First-principles data

the study of doping limits (r²SCAN+rVV10, against HSE06's band edges) predicts that NaTlTe (P4/nmm) has a n-type doping limit below the conduction-band bottom of 0.464 eV and a p-type doping limit above the valence-band top of 0.29 eV.
the study of doping limits (r²SCAN, against HSE06's band edges) gives CuAlGeSe4 (I-4) a n-type doping limit below the conduction-band bottom of 0.72 eV and a p-type doping limit above the valence-band top of 0.38 eV.
the study of doping limits (r²SCAN+rVV10, against HSE06's band edges) gives Ca$_4$Te$_3$S (P4/mmm) a n-type doping limit below the conduction-band bottom of -0.85 eV, a p-type doping limit above the valence-band top of -0.18 eV and a lower doping limit of -0.85 eV.
the study of doping limits (r²SCAN, against HSE06's band edges) gives AgZn$_2$InTe$_4$ (I$\bar{4}$2m) a n-type doping limit below the conduction-band bottom of 0.39 eV and a p-type doping limit above the valence-band top of 0.21 eV.
the study of doping limits (r²SCAN+rVV10, against HSE06's band edges) predicts that Sr2MgP2 (Cmc21) has a n-type doping limit below the conduction-band bottom of -0.24 eV, a p-type doping limit above the valence-band top of 0.12 eV and a higher doping limit of 0.12 eV.
the study of doping limits (r²SCAN+rVV10, against HSE06's band edges) predicts that Cd$_4$BeTe$_5$ (I$\bar{4}$) has a n-type doping limit below the conduction-band bottom of 0.195 eV and a p-type doping limit above the valence-band top of -0.37 eV.
the study of doping limits (r²SCAN, against HSE06's band edges) predicts that NaErTi2O6 (Pmn21) has a n-type doping limit below the conduction-band bottom of 0.26 eV and a p-type doping limit above the valence-band top of 2.36 eV.
the study of doping limits (r²SCAN, against HSE06's band edges) gives Cu$_2$CdSiTe$_2$S$_2$ (C2) a n-type doping limit below the conduction-band bottom of 1.00 eV, a p-type doping limit above the valence-band top of -0.12 eV and a higher doping limit of 1.00 eV.
the study of doping limits (r²SCAN, against HSE06's band edges) predicts that Sc$_2$(CN$_2$)$_3$ (R$\bar{3}$c) has a n-type doping limit below the conduction-band bottom of 0.68 eV and a p-type doping limit above the valence-band top of 1.84 eV.
the study of doping limits (r²SCAN, against HSE06's band edges) predicts that NaInSi$_2$O$_6$ pyroxene has a n-type doping limit below the conduction-band bottom of 0.68 eV.
the study of doping limits (r²SCAN+rVV10, against HSE06's band edges) predicts that Ga$_2$SiS (I$\bar{4}$2d) has a n-type doping limit below the conduction-band bottom of 0.55 eV and a p-type doping limit above the valence-band top of 0.46 eV.
the study of doping limits (r²SCAN, against HSE06's band edges) predicts that Sc$_3$Ga$_5$O$_{12}$ (Ia$\bar{3}$d) has a n-type doping limit below the conduction-band bottom of 1.00 eV.
the study of doping limits (r²SCAN, against HSE06's band edges) gives Ho$_2$MgTiO$_6$ (P2$_1$/c) a n-type doping limit below the conduction-band bottom of 0.31 eV and a p-type doping limit above the valence-band top of 1.87 eV.
the study of doping limits (r²SCAN+rVV10, against HSE06's band edges) predicts that MgZnTeSe (R3m) has a n-type doping limit below the conduction-band bottom of 0.27 eV and a p-type doping limit above the valence-band top of -0.37 eV.
the study of doping limits (r²SCAN, against HSE06's band edges) gives Ag$_2$MgSiSe$_4$ (I$\bar{4}$2m) a n-type doping limit below the conduction-band bottom of 0.82 eV and a p-type doping limit above the valence-band top of 0.11 eV.
the study of doping limits (r²SCAN, against HSE06's band edges) predicts that Al$_2$Si$_2$O$_7$ (C2/c) has a n-type doping limit below the conduction-band bottom of 1.584 eV and a p-type doping limit above the valence-band top of 1.21 eV.